First-principles data

[DD-r2SCAN + one-dimensional multiphonon theory with HSE06 coupling] monoclinic HfO2 (P21/c), Ti on Hf's site next to interstitial N, net spin 1 μB at charge +2 and 0 μB at charge +1 (remark: a lower electronic state was found; the host also self-traps holes; such values missed their lab check badly, and real capture can be far faster): direct nonradiative multiphonon hole capture cross section at T = 300 K, initial charge state +1 = 5.9e-18 cm²